First-principles data

| formula | case | theory | remark | r(Mo-F) at the TS, bond formed [Å] | r(N-H) at the TS, bond formed [Å] | r(F-H) at the TS, bond broken [Å] | N–Mo distance at the saddle point, shorter of two bonds broken by the reaction [Å] | r‡(N-Mo), longer of two cleaved bonds [Å] | ν_imag of the transition state (lower bound) [cm^-1] |
|---|---|---|---|---|---|---|---|---|---|
| adsorbate-free β-Mo2N(001) | etch step *Mo + *NH2 + HF(g) → *Mo-F + NH3(g) (HF turning NH2 into NH3; once the site has reacted with 2 HF), cell area 1.44 nm² | r²SCAN+rVV10 | r2SCAN+rVV10's magnetism here may be an artefact; the surface is metastable, as it has a lower form | 2.27 | 1.54 | 1.04 | 2.23 | 2.34 | 179 |